Calculated properties

Au$_{4}$Cu$_{5}$Zn(0 1 0) in C2/m, 3.9 Å thick layer | GAM (remark: doubtful: it includes the strain energy of another functional's geometry) | E$_{surf}$ 0.96 J/m2
MgB$_{2}$C$_{2}$(0 0 1) in Pnnm, 5.5 Å thick layer | mBEEF (remark: doubtful: it includes the strain energy of another functional's geometry) | E$_{surf}$ 2.51 J/m2
SrLa$_{4}$Pt$_{4}$(1 0 0) in I4/m, 9.5 Å thick layer | HSE06 (remark: doubtful: it includes the strain energy of another functional's geometry) | E$_{surf}$ 0.66 J/m2
BaCaPt(1 0 0) in P4/nmm, 7.1 Å thick layer | r2SCAN+rVV10 | E$_{surf}$ 0.59 J/m2